{"formula": "monoclinic HfO2", "sg": "P21/c", "case": "Pd on Hf's site, charge +1, spin 1/2, about C1 symmetry, nucleus: Pd with 6 O at 1.94 to 2.11 Å, part of the defect, 2.01 Å from the atom with the most spin", "xc": "r²SCAN on HSE06 geometries", "local spin population from Voronoi analysis [electrons]": 0.098}